First-principles data

Compound, Space group, Theory, Remark, E_f [eV atom⁻¹]
MgZnO₂, Pna2₁, DFT-LDA, -, -2.19
Pt₃Au, Cmmm, LAK, doubtful: it includes the strain energy of another functional's geometry, 0.08
SrCd₄O₅, C2/m, r2SCAN meta-GGA, doubtful: it includes the strain energy of another functional's geometry, -1.58
Sb₄Se₃, R-3m, rSCAN, doubtful: it includes the strain energy of another functional's geometry, -0.18